Al<sub>3</sub>V<sub>3</sub>N<sub>8</sub> (Pm) | LDA+U | calculated largest gap near E<sub>F</sub> 0.793 eV | calculated gap between the highest occupied and lowest unoccupied levels 0.793 eV
ThHg<sub>2</sub>(11-20) surface (P6<sub>3</sub>/mmc), 9.7-Å-thick slab | DFT (r2SCAN) | workfunction 4.10 eV
Hf<sub>2</sub>ZrSSe<sub>5</sub> (Cm), freestanding sheet, 2 layers thick | rev-vdW-DF2 | IP 5.79 eV
lithium gallate(0 0 1) surface (I4<sub>1</sub>/amd), 6.4-Å-thick slab | hybrid DFT (HSE06) | IP 6.77 eV
HgCd<sub>2</sub>S<sub>2</sub>Se(11-20) surface (P3m1), 8.4-Å-thick slab | hybrid DFT (HSE06) | IP 6.28 eV
Sr<sub>2</sub>ZrSnO<sub>6</sub> (Fm-3m) | DFT (r2SCAN) | average volume per atom 13.8 Å3/atom
Au<sub>2</sub>Cu(0001) surface (P-3m1), 19.9-Å-thick slab | PET-OMat-S (machine-learned potential) | specific surface energy 0.62 J/m^2
ordered WTe<sub>1.5</sub>S<sub>0.5</sub>, freestanding sheet | DFT-PBEsol (remark: doubtful) | IP 4.65 eV
niobium diselenide, freestanding sheet, biaxial strain ε<sub>∥</sub> = +2.4% | DFT-PBEsol (remark: doubtful) | DOS near E<sub>F</sub> (about ±0.4 eV) 0.709 states/eV per atom
Al<sub>2</sub>BP<sub>3</sub>(1 0 0) surface (I-4m2), 5.4-Å-thick slab | DFT-PBEsol | workfunction 5.30 eV
ordered Cd<sub>0.5</sub>Zn<sub>0.5</sub>O(11-20) surface (R3m), 6.9-Å-thick slab | DFT-PBE | average nearest-neighbor distance 1.983 Å | geometric slab thickness excluding atomic radii 5.518 Å | smallest interatomic separation 1.880 Å
calcium diazenide(1 0 0) surface (I4/mmm), 9.0-Å-thick slab | DFT-PBE | average nearest-neighbor distance 1.625 Å | geometric slab thickness excluding atomic radii 7.411 Å | smallest interatomic separation 1.203 Å
Nb<sub>4</sub>C<sub>3</sub>N<sub>2</sub> (C2/m) | PW91 (remark: doubtful: it includes the strain energy of another functional's geometry) | formation energy referenced to the I4/m phases of Nb<sub>4</sub>N<sub>5</sub> and Nb<sub>4</sub>C<sub>5</sub> -11.31 meV atom⁻¹
Hf<sub>2</sub>TiS<sub>6</sub> (C2/m), freestanding sheet, layer count 1 | r2SCAN+D3(BJ) | cleavage energy 0.35 J/m^2
ordered Ta<sub>0.5</sub>Nb<sub>0.5</sub>C (C2/m) | DFT-PBEsol | smallest interatomic separation 2.212 Å
FePO<sub>3</sub> (R3m) | DFT (LDA) | largest on-site spin moment 3.911 Bohr magnetons
Hg<sub>4</sub>Zn<sub>4</sub>SeS<sub>3</sub>Te<sub>4</sub> (Pm) | DFT-PBE | average volume per atom 28.5 Å3/atom
R8 germanium(11-20) surface (R-3), slab thickness 7.5 Å, H-passivated | DFT (LDA) | electron affinity χ 3.39 eV
Na<sub>2</sub>LiN<sub>3</sub>C<sub>3</sub>O<sub>3</sub> (Cm) | MACE-MPA-0+D3(BJ) (machine-learned potential) | average volume per atom 13.5 Å3/atom
zinc-blende aluminum phosphide | PET-MAD-S 1.6+D3(BJ) (machine-learned potential) | average volume per atom 20.2 Å3/atom
C11b tungsten disilicide, C<sub>i</sub> (q = 0), supercell of 27 atoms, under tungsten-rich conditions | DFT (LDA) | defect formation energy 4.56 eV
ordered Mg<sub>0.5</sub>Cd<sub>0.5</sub>Se (I-42d), V<sub>Mg</sub> (q = 0), relative to the pure elements, supercell of 32 atoms | MACE-MPA-0 (machine-learned potential) | defect formation energy 3.33 eV
WSSe (R3m), freestanding sheet, layer count 1 | PBE+D3(BJ) | average nearest-neighbor distance 2.455 Å | geometric thickness (center to center of the outermost atoms) 3.264 Å | a-axis lattice constant 3.220 Å
Ga3AsSb2 (I-4m2), (100) surface, 10.6 Å film | SCAN (remark: doubtful: it includes the strain energy of another functional's geometry) | specific surface energy 0.61 J/m^2